Simulation summary

Within PBEsol, the (11-20) surface of wurtzite MgO (P63mc) (5.0 Å film) is found to have a theoretical E_gap of 2.79 eV. Experimentally, bulk MgO (Fm-3m) has a band gap of 7.7 eV (approximate).